Computed values

- Ir5FeLa4 (C2/m): r²SCAN theoretical band gap E_g 0.0 eV
- Ag2Ti4SiC2 (P6_3/mmc): r²SCAN magnetic moment per atom 0.0 μB/atom